With ωB97M-V/SMD//B3LYP-D4, we obtain for the aqueous oxidation of the Ge-Ge bond of GeH2(GeH3)-GeH3 (a cluster model of germanium) by HO2⁻ (6 further explicit waters, etchant at 1 mol/L, one-step oxidation) (remark: this method missed its lab check) a ΔE_el(separated reactants → reactant complex) of -27.4 kJ mol⁻¹ and an electronic energy change from the isolated reactants to the product complex of -377.7 kJ mol⁻¹.
With ωB97M-V/SMD//B3LYP-D4, we obtain for the cleavage of the Sn–O bond in the tin-oxo resist model cluster Sn(CH3)2(OH)-OSn(OH)2CH3 by aqueous HF (3 extra explicit H2O, [etchant] = 1 M, incoming ligand coordinates to the metal first) (remark: this method missed its lab check; includes the metal's uptake of water; the metal may hold too few waters; forms with a further bridge, which can be much lower, were left out) a ΔE_el(separated reactants → reactant complex) of -89.0 kJ mol⁻¹, an electronic energy of TS1 (Sn–F bond formation and 3 H transfers) relative to the separated reactants of -56.3 kJ mol⁻¹, an electronic energy of the first intermediate (bond intact, new non-water ligand on the metal) relative to the separated reactants of -109.6 kJ mol⁻¹, an electronic energy change from the isolated reactants to transition state 2 (2 transfers of hydrogen) of -62.7 kJ mol⁻¹, a second-intermediate electronic energy (bond not yet cleaved, incoming non-water group coordinated to the metal, zero at infinitely separated reactants) of -109.8 kJ mol⁻¹ and an electronic energy change from the isolated reactants to the product complex of -97.6 kJ mol⁻¹.
Calculations on the aqueous cleavage of the B-O bond of BF2-OSi(OH)3 (a cluster model of borosilicate glass) by F⁻ with NH4⁺ (explicit solvation by 3 extra waters, 1 molar etchant in preassociated form, associative channel) with ωB97M-V/SMD//B3LYP-D4 (remark: this method missed its lab check) yield a ΔE_el(separated reactants → reactant complex) of -60.2 kJ mol⁻¹, a ΔE_elec of the intermediate (adduct) vs. separated reactants of -123.9 kJ mol⁻¹, an electronic energy of the second transition state relative to the separated reactants (B-F forms, B-O breaks and H transfer) of -40.7 kJ/mol and an electronic energy change from the isolated reactants to the product complex of -140.6 kJ mol⁻¹.
With ωB97M-V/SMD//B3LYP-D4, we obtain for the aqueous cleavage of the Si-Br bond of Si(SiH3)3-Br (a cluster model of silicon after a halogen's etch) by acid hydrolysis with H3O⁺ (2 further explicit waters, etchant at 1 mol/L, associative path) (remark: this method missed its lab check; probably too high, as the hydronium must stay beside the bond) a ΔE_el(separated reactants → reactant complex) of -21.1 kJ mol⁻¹, a ΔE_elec of TS1 (Si-O formation) vs. separated reactants of 12.0 kJ mol⁻¹, a ΔE_elec of the intermediate (adduct) vs. separated reactants of -0.2 kJ mol⁻¹ and an electronic energy change from the isolated reactants to the product complex of 10.1 kJ mol⁻¹.
With ωB97M-V/SMD//B3LYP-D4, we obtain for the NH3-aided aqueous reaction of water with the SiGe model cluster GeH3-SiH3 that breaks the Ge–Si bond (microsolvated by 3 additional H2O, c(etchant) = 1 mol/L, direct path without an adduct) (remark: this method missed its lab check) a ΔE_el(separated reactants → reactant complex) of -21.6 kJ mol⁻¹, an electronic energy of the post-cleavage intermediate (new group on the central atom) minus the sum of the electronic energies of the isolated reactants of 84.5 kJ mol⁻¹, a relative electronic energy of TS2 (H transfer, separated reactants as zero) of 107.0 kJ mol⁻¹ and an electronic energy change from the isolated reactants to the product complex of -16.6 kJ mol⁻¹.
With ωB97M-V/SMD//B3LYP-D4, we obtain for the cleavage by H3PO4 of the Si–N bond of Si(SiH3)2(NH2)–NHSiH3, a silicon-rich silicon nitride cluster, in aqueous medium (3 additional explicit water molecules, 1 M etchant, associative mechanism) (remark: this method missed its lab check) a ΔE_el(separated reactants → reactant complex) of -71.2 kJ mol⁻¹, an electronic energy of the first intermediate (adduct) relative to the separated reactants of -99.0 kJ mol⁻¹, a relative electronic energy of TS2 (H transfer, separated reactants as zero) of -71.2 kJ mol⁻¹, a relative electronic energy of the second intermediate (adduct, separated reactants set to zero) of -111.4 kJ mol⁻¹ and an electronic energy change from the isolated reactants to the product complex of -96.9 kJ mol⁻¹.
With ωB97M-V/SMD//B3LYP-D4, we obtain for the aqueous cleavage of the Si-N bond of SiF3-N(CH3)2 (a cluster model of SiCN) by F⁻ (3 further explicit waters, etchant at 1 mol/L, associative path) (remark: this method missed its lab check) a ΔE_el(separated reactants → reactant complex) of -22.7 kJ mol⁻¹, a ΔE_elec of TS1 (Si-F formation) vs. separated reactants of -24.4 kJ mol⁻¹, an electronic energy of the first intermediate (adduct) relative to the separated reactants of -85.5 kJ mol⁻¹, a ΔE‡_elec (separated reactants → TS2, Si–O bond formation) of -61.5 kJ mol⁻¹, a relative electronic energy of the second intermediate (adduct, separated reactants set to zero) of -72.6 kJ mol⁻¹ and a ΔE_el for separated reactants → TS3 (3 H transferred) of -67.5 kJ mol⁻¹.
With ωB97M-V/SMD//B3LYP-D4, we obtain for the aqueous reaction of water with the ZrO2 model cluster ZrF3-OZr(OH)3 that breaks the Zr–O bond (pure-water hydrolysis, 3 explicit water molecules added) (remark: this method missed its lab check; includes the metal's uptake of water; the metal may hold too few waters; forms with a further bridge, which can be much lower, were left out) a ΔE_el(separated reactants → reactant complex) of -170.8 kJ mol⁻¹.
Calculations on Si-C bond rupture in the Si(OH)3-CH2F model cluster by OH⁻(aq), representing a pristine or plasma-processed low-k film (3 additional explicit water molecules, 1 M etchant, associative mechanism) with ωB97M-V/SMD//B3LYP-D4 (remark: this method missed its lab check) yield a ΔE_el(separated reactants → reactant complex) of -86.1 kJ mol⁻¹, a ΔE_elec of TS1 (Si-O formation) vs. separated reactants of -40.8 kJ mol⁻¹, a ΔE_elec of the intermediate (adduct) vs. separated reactants of -77.6 kJ mol⁻¹, an electronic energy of the second transition state (Si–C bond breaking with hydrogen transfer) with respect to the isolated reactants of 9.2 kJ mol⁻¹ and an electronic energy change from the isolated reactants to the product complex of -187.9 kJ mol⁻¹.
With ωB97M-V/SMD//B3LYP-D4, we obtain for the aqueous cleavage of the Si-O bond of Si(OSiH3)(OH)2-OSiH3 (a cluster model of SiO2) by acid hydrolysis with H3O⁺ (6 further explicit waters, etchant at 1 mol/L, associative path) (remark: this method missed its lab check; probably too high, as the hydronium must stay beside the bond) a ΔE_el(separated reactants → reactant complex) of -53.4 kJ mol⁻¹, a ΔE_elec of TS1 (Si-O formation) vs. separated reactants of 0.1 kJ mol⁻¹, an electronic energy of the first intermediate (adduct) relative to the separated reactants of -9.6 kJ mol⁻¹, a relative electronic energy of TS2 (H transfer, separated reactants as zero) of 4.4 kJ mol⁻¹, a relative electronic energy of the second intermediate (adduct, separated reactants set to zero) of -2.1 kJ mol⁻¹ and an electronic energy at the third saddle point (breaking Si···O bond, transfer of H) with the separated reactants taken as zero of 12.0 kJ mol⁻¹.
With ωB97M-V/SMD//B3LYP-D4, we obtain for the cleavage of the Hf–O bond by HCl in water for the HfF3-OHf(OH)3 cluster model of HfO2 (3 additional explicit water molecules, 1 M preassociated etchant, incoming ligand binds to the metal first) (remark: this method missed its lab check; includes the metal's uptake of water; the metal may hold too few waters; forms with a further bridge, which can be much lower, were left out) a ΔE_el(separated reactants → reactant complex) of -203.6 kJ mol⁻¹, a ΔE_elec of TS1 (Hf-Cl formation) vs. separated reactants of -177.8 kJ mol⁻¹, an electronic energy ΔE of the intact-bond intermediate with a new non-aqua ligand on the metal, measured from the isolated reactants of -231.4 kJ mol⁻¹, a TS2 electronic energy (Hf-O bond breaks, vs. free reactants) of -164.3 kJ mol⁻¹ and an electronic energy change from the isolated reactants to the product complex of -181.5 kJ mol⁻¹.
With ωB97M-V/SMD//B3LYP-D4, we obtain for the aqueous oxidation of the Ge-Ge bond of Ge(OGeH3)(GeH3)2-GeH3 (a cluster model of germanium under its native oxide) by peracetic acid (3 further explicit waters, etchant at 1 mol/L, multistep oxidation) (remark: this method missed its lab check) a ΔE_el(separated reactants → reactant complex) of -49.3 kJ mol⁻¹, a ΔE_elec of TS1 (Ge-O formation) vs. separated reactants of 14.3 kJ mol⁻¹, a ΔE_elec of the intermediate (adduct) vs. separated reactants of -42.7 kJ mol⁻¹ and an electronic energy change from the isolated reactants to the product complex of -424.6 kJ mol⁻¹.
Calculations on the reaction in which H2O2 in water oxidizes the indium–nitrogen bond of the InN model cluster InCl2(H2O)-NH2 (3 additional explicit water molecules, 1 M etchant, stepwise oxidation) with ωB97M-V/SMD//B3LYP-D4 (remark: this method missed its lab check; includes the metal's uptake of water; the metal may hold too few waters) yield a ΔE_el(separated reactants → reactant complex) of -79.4 kJ mol⁻¹ and an E_elec rel. to isolated reactants (TS1, In-O formation/H transfer) of -25.5 kJ mol⁻¹.
With ωB97M-V/SMD//B3LYP-D4, we obtain for the cleavage of the In–O bond by H3PO4 in water for the InCl2(H2O)-OIn(OH)2(H2O) cluster model of In2O3 (3 extra explicit H2O, [etchant] = 1 M, incoming ligand coordinates to the metal first) (remark: this method missed its lab check; includes the metal's uptake of water; the metal may hold too few waters; forms with a further bridge, which can be much lower, were left out) a ΔE_el(separated reactants → reactant complex) of -149.7 kJ mol⁻¹, an E_elec rel. to isolated reactants (TS1, In-O formation/H transfer) of -152.1 kJ mol⁻¹, an electronic energy ΔE of the intact-bond intermediate with a new non-aqua ligand on the metal, measured from the isolated reactants of -187.2 kJ mol⁻¹, an electronic energy of the second transition state (In–O bond breaking with hydrogen transfer) with respect to the isolated reactants of -151.1 kJ mol⁻¹ and an electronic energy change from the isolated reactants to the product complex of -172.1 kJ mol⁻¹.
With ωB97M-V/SMD//B3LYP-D4, we obtain for the cleavage of the Mo–O bond by HF in water for the MoO2(OH)-OMoO2OH cluster model of MoO3 (1 additional explicit water molecule(s), 1 M etchant, pathway starting with coordination of the new group to the metal) (remark: this method missed its lab check; includes the metal's uptake of water; the metal may hold too few waters; forms with a further bridge, which can be much lower, were left out) a ΔE_el(separated reactants → reactant complex) of -33.3 kJ mol⁻¹, an E_elec rel. to isolated reactants (TS1, Mo-F formation/H transfer) of -22.2 kJ mol⁻¹, an electronic energy ΔE of the intact-bond intermediate with a new non-aqua ligand on the metal, measured from the isolated reactants of -81.1 kJ mol⁻¹ and an electronic energy change from the isolated reactants to the product complex of -26.7 kJ mol⁻¹.
With ωB97M-V/SMD//B3LYP-D4, we obtain for the Ge–F cleavage reaction of Ge(OH)3-F with HF2⁻ in water (3 additional explicit water molecules, 1 M etchant, associative mechanism) (remark: this method missed its lab check) a ΔE_el(separated reactants → reactant complex) of -65.9 kJ mol⁻¹, an E_elec rel. to isolated reactants (TS1, Ge-F formation/H transfer) of -53.9 kJ mol⁻¹, a ΔE_elec of the intermediate (adduct) vs. separated reactants of -92.1 kJ mol⁻¹, an electronic energy of the second transition state (Ge–F bond breaking with hydrogen transfer) with respect to the isolated reactants of -56.7 kJ mol⁻¹ and an electronic energy change from the isolated reactants to the product complex of -86.9 kJ mol⁻¹.
With ωB97M-V/SMD//B3LYP-D4, we obtain for the aqueous cleavage of the Si-O bond of Si(CH3)2-O in the ring Si(CH3)2O(SiH2O) (a cluster model of a low-k organosilicate) by HF with H3O⁺ (explicit solvation by 3 extra waters, 1 molar etchant in preassociated form, associative channel) (remark: this method missed its lab check) a ΔE_el(separated reactants → reactant complex) of -37.4 kJ mol⁻¹, an E_elec rel. to isolated reactants (TS1, Si-F formation/H transfer) of -27.4 kJ mol⁻¹, an electronic energy of the first intermediate (adduct) relative to the separated reactants of -37.0 kJ mol⁻¹, a relative electronic energy of TS2 (H transfer, separated reactants as zero) of -29.0 kJ mol⁻¹, a relative electronic energy of the second intermediate (adduct, separated reactants set to zero) of -37.2 kJ mol⁻¹ and an electronic energy of the silicon–oxygen bond cleavage transition state (TS3) referenced to the infinitely separated reactants of -34.8 kJ mol⁻¹.
With ωB97M-V/SMD//B3LYP-D4, we obtain for Si–N bond cleavage by F⁻ in the silicon nitride cluster model SiF3-N(SiH3)2 in aqueous solution (6 additional explicit water molecules, 1 M etchant, associative mechanism) (remark: this method missed its lab check) a ΔE_el(separated reactants → reactant complex) of -37.7 kJ mol⁻¹, an electronic energy of the first intermediate (adduct) relative to the separated reactants of -103.2 kJ mol⁻¹, a ΔE‡_elec (separated reactants → TS2, Si–O bond formation) of -84.7 kJ mol⁻¹, a relative electronic energy of the second intermediate (adduct, separated reactants set to zero) of -103.2 kJ mol⁻¹, a ΔE_el for separated reactants → TS3 (2 H transferred) of -48.9 kJ mol⁻¹ and a ΔE_elec of the adduct intermediate Int3 vs. separated reactants of -111.8 kJ mol⁻¹.
With ωB97M-V/SMD//B3LYP-D4, we obtain for the aqueous cleavage of the In-O bond of In(OH)2(H2O)-OSi(OH)3 (a cluster model of a silicate of In) by HF with H3O⁺ (3 further explicit waters, etchant at 1 mol/L, its parts already together, a path on which the metal first binds the new group) (remark: this method missed its lab check; includes the metal's uptake of water; the metal may hold too few waters; forms with a further bridge, which can be much lower, were left out) a ΔE_el(separated reactants → reactant complex) of -191.2 kJ mol⁻¹, a ΔE_elec of TS1 (In-F formation) vs. separated reactants of -174.8 kJ mol⁻¹, an electronic energy of the first intermediate (bond intact, new non-water ligand on the metal) relative to the separated reactants of -200.3 kJ mol⁻¹, an electronic energy change from the isolated reactants to transition state 2 (2 transfers of hydrogen) of -159.4 kJ mol⁻¹, a second-intermediate electronic energy (bond not yet cleaved, incoming non-water group coordinated to the metal, zero at infinitely separated reactants) of -177.8 kJ mol⁻¹ and an electronic energy of the indium–oxygen bond cleavage transition state (TS3) referenced to the infinitely separated reactants of -156.1 kJ mol⁻¹.
Calculations on the aqueous reaction of water with the ZrO2 model cluster Zr(OH)3-OZr(OH)3 that breaks the Zr–O bond (with 1 more explicit water, in pure H2O, by hydrolysis) with ωB97M-V/SMD//B3LYP-D4 (remark: this method missed its lab check; includes the metal's uptake of water; the metal may hold too few waters; forms with a further bridge, which can be much lower, were left out) yield a ΔE_el(separated reactants → reactant complex) of -93.1 kJ mol⁻¹, a ZPE-uncorrected electronic energy of the Zr–O scission saddle point relative to the separated-reactant limit of -37.0 kJ mol⁻¹ and an electronic energy change from the isolated reactants to the product complex of -36.2 kJ mol⁻¹.
With ωB97M-V/SMD//B3LYP-D4, we obtain for aqueous OH⁻ attack on the Si-H bond of the silicon native oxide model cluster Si(OSiH3)(SiH3)2-H in the presence of N(CH3)4⁺ (explicit solvation by 3 extra waters, 1 molar etchant in preassociated form, associative channel) (remark: this method missed its lab check) a ΔE_el(separated reactants → reactant complex) of -30.4 kJ mol⁻¹, an E_elec rel. to isolated reactants (TS1, Si-O formation/H transfer) of -31.7 kJ mol⁻¹, an electronic energy of the first intermediate (adduct) relative to the separated reactants of -74.3 kJ mol⁻¹, an E_elec rel. to isolated reactants (2nd intermediate, bond broken, new group on centre) of -33.8 kJ mol⁻¹, a relative electronic energy of TS3 (H transfer, separated reactants set to zero) of -32.8 kJ mol⁻¹ and an electronic energy change from the isolated reactants to the product complex of -132.5 kJ mol⁻¹.
With ωB97M-V/SMD//B3LYP-D4, we obtain for the aqueous reaction of H2SO5 with Ge(GeH3)(OH)2-GeH3 (a model cluster for germanium) that oxidizes the Ge–Ge bond (+3 explicit H2O, [preassociated etchant] = 1 M, stepwise oxidation) (remark: this method missed its lab check) a ΔE_el(separated reactants → reactant complex) of -61.7 kJ mol⁻¹, a ΔE_elec of the intermediate (adduct) vs. separated reactants of -23.1 kJ mol⁻¹ and an electronic energy change from the isolated reactants to the product complex of -452.6 kJ mol⁻¹.
Calculations on the aqueous cleavage of the Si-O bond of Si(OH)2-O in the ring Si(OH)2O(SiH2O)4 (a cluster model of SiO2) by HO2⁻ (keeping its O-O bond) (3 additional explicit water molecules, 1 M etchant, associative mechanism) with ωB97M-V/SMD//B3LYP-D4 (remark: this method missed its lab check) yield a ΔE_el(separated reactants → reactant complex) of -90.8 kJ mol⁻¹, a ΔE_elec of TS1 (Si-O formation) vs. separated reactants of -55.1 kJ mol⁻¹, a ΔE_elec of the intermediate (adduct) vs. separated reactants of -86.6 kJ mol⁻¹, a TS2 electronic energy (Si-O bond breaks, vs. free reactants) of -39.6 kJ mol⁻¹ and an electronic energy change from the isolated reactants to the product complex of -69.8 kJ mol⁻¹.
With ωB97M-V/SMD//B3LYP-D4, we obtain for the H2F3⁻-induced splitting of the Si–N bond of the water-solvated silicon nitride cluster Si(NH2)F2-NHSiH3 (3 additional explicit water molecules, 1 M etchant, associative mechanism) (remark: this method missed its lab check) a ΔE_el(separated reactants → reactant complex) of -38.4 kJ mol⁻¹, an E_elec rel. to isolated reactants (TS1, Si-F formation/H transfer) of -32.1 kJ mol⁻¹, an electronic energy of the first intermediate (adduct) relative to the separated reactants of -76.5 kJ mol⁻¹, an electronic energy change from the isolated reactants to transition state 2 (3 transfers of hydrogen) of -66.9 kJ mol⁻¹, a relative electronic energy of the second intermediate (adduct, separated reactants set to zero) of -120.6 kJ mol⁻¹ and an electronic energy at the third saddle point (forming Si···O bond) with the separated reactants taken as zero of -101.0 kJ mol⁻¹.